First-principles data

| compound | space group | case | method | remark | result | measured |
|---|---|---|---|---|---|---|
| stishovite (SiO2) | P42/mnm | - | DFT (PBEsol) | doubtful | energy per atom referenced to the P1 structure 24.96 meV atom⁻¹ | - |
| CsCl | Pm-3m | on the lattice of CsBr | GW (G0W0 from PBE) | - | theoretical E_g 7.2 eV | unstrained CsCl (CsCl type, Pm-3m): band gap 8.3 eV (mostly low-temperature values) |
| GeO₄Zr | Cmmm, orthorhombic | - | DFT (PBEsol) | - | isotropic shear modulus μ (Hill approximation) 107.7 GPa; Hill Young's modulus E_H 277.4 GPa; polycrystalline Poisson's ratio ν (Hill average) 0.288; polycrystalline longitudinal sound velocity 7.978 km s⁻¹; transverse sound velocity v_t of the polycrystalline aggregate 4.354 km s⁻¹ | - |
| filled skutterudite As₁₂Fe₄La | - | - | DFT (PBE) | doubtful | electronic density of states near the Fermi level (within about 0.4 eV) 0.342 states/eV per atom; spin polarization near E_F -24.32 % | - |
| AlGaInSb₃ | Imm2, orthorhombic | - | RPBE | doubtful: it includes the strain energy of another functional's geometry | energy difference relative to the monoclinic Cm structure (form 1) 1.16 meV atom⁻¹ | - |
| SrMg2N2 | P4mm | -1% uniaxial strain along [100] | DFT (PBEsol) | without LO-TO splitting | top zone-centre optical mode 631 cm-1 | - |
| As₄Ga₃In | Amm2, orthorhombic | - | DFT (PBE) | - | a-axis lattice constant 4.138 Å; lattice constant b 8.294 Å; c-axis lattice parameter 11.74 Å; ρ 5.141 g/cm3; average nearest-neighbour interatomic distance 2.512 Å | - |
| AlCrO₅Sr₂ | Ima2, orthorhombic | - | PBE+U | - | a-axis lattice constant 14.79 Å; lattice constant b 5.824 Å; c-axis lattice parameter 5.582 Å | - |
| AlGa₅N₆ | Cm, monoclinic | - | SevenNet-l3i5 (machine-learned potential) | - | cell volume per atom 12 A^3/atom | - |
| GeNbTa | P3m1, trigonal | - | DFT (PBE) | - | bulk modulus 156 GPa | - |
| Ge₂NiRu | P2₁/m, monoclinic | -1.2% biaxial strain parallel to (001) | DFT (PBEsol) | - | electronic density of states near the Fermi level (within about 0.2 eV) 0.402 states/eV per atom; E(ε) − E(0) 3.387 meV atom⁻¹; avg. in-plane stress (+ = tension) -3.060 GPa | - |
| ScSi2NbO8 | I-4m2 | -3.6% biaxial strain in the (110) plane | LAK | - | effective mass of electrons 1.81 m0 | - |
| CoCs₂I₆Mn | P-3m1, trigonal | - | DFT (PBE) | - | magnetic moment per atom 0.2 μB per atom | - |
| α-MgCl2 | R-3m | +3% biaxial strain in the (0001) plane | PET-OMat-S+D3(BJ) (machine-learned potential) | - | E(ε) − E(0) 9.877 meV atom⁻¹; avg. in-plane stress (+ = tension) 2.307 GPa | - |
| Re3B | Cmcm | -0.5% uniaxial strain along [100] | PET-MAD-S 1.6 (machine-learned potential) | - | E(ε) − E(0) 0.318 meV atom⁻¹; σ_uniaxial (tensile > 0) -1.625 GPa | - |
| AgBaCuO₅Y | P4mm, tetragonal | +1% biaxial strain in (001), no Poisson relaxation | SCAN | - | spin polarization near E_F -22.69 %; largest local magnetic moment (spin contribution) 0.344 μB | - |